First-principles data

Within r2SCAN+rVV10, MnNi4 (Cmmm, No. 65) is found to have a total magnetic moment per atom of 1.3 μ_B/atom. Measurements on Ni0.8Mn0.2 (alloy) find a saturation moment per atom of 0.43 μB (96 K, at elevated temperature, not extrapolated to 0 K, magnetization). a (110)-oriented CoNb2O6 surface (P42/mnm, No. 136) was studied in HSE06, as a correction to r2SCAN+rVV10 (remark: about 0.5 eV less on a face of like energy; the crystal distorts in a learned potential), where its ionization potential from the HSE06 hybrid functional equals 7.85 eV and its HSE06 electron affinity of the most stable surface equals 4.79 eV. Pd7Te (Fm-3m, No. 225) was studied in r2SCAN, where its bulk modulus equals 168 GPa. SrCd11Zn4Se16 (I-42m) was studied in r2SCAN+rVV10, where its rigidity modulus equals 14 GPa and its Young's modulus E equals 39 GPa. The (110) surface of ZnBe26Se27 (F-43m) was studied in r2SCAN, where its ionisation energy equals 6.2 eV. Sc2AgSi2 (P4/mbm, No. 127) was studied in r2SCAN, where its rigidity modulus equals 68 GPa and its Young's modulus E equals 167 GPa. ScSbS3 (R3m) was studied in r2SCAN+D4, where its total magnetic moment per atom equals 0.0 μ_B/atom. Within r2SCAN+rVV10, Cd3Zn2TeSe4 (Cm) is found to have a heat of formation of -0.7 eV/atom. Within r2SCAN, Li2Zn3Ga (R-3m, No. 166) is found to have a heat of formation of -0.2 eV/atom. Within vdW-DF-cx, BaCa17Ga18Se18S27 (P3m1, No. 156) is found to have a total magnetic moment per atom of 0.0 μ_B/atom. Ba2GeTe2Se2 (P21/m) was studied in r2SCAN, where its rigidity modulus equals 14 GPa and its Young's modulus E equals 35 GPa. Within r2SCAN, a (012)-oriented Co2NiGe2 surface (Pmma, No. 51) is found to have a specific surface energy of 1.7 J/m^2. Y2PdAs2 (P63mc, No. 186) was studied in HSE06, where its computed VBM–CBM gap equals 0.0 eV. Cu3Mg2SbO6 (R-3c, No. 167) was studied in HSE06, where its computed VBM–CBM gap equals 2.5 eV. Within r2SCAN, a (11-24)-oriented CaSmGa surface (P63/mmc, No. 194) is found to have a work function of 3.0 eV. Within r2SCAN, Ta4AlC3 (P63/mmc, No. 194) is found to have an E_surf for the lowest-energy termination of the most easily formed face of 2.17 J/m^2 and a work function Φ for the most stable facet and termination of 3.79 eV.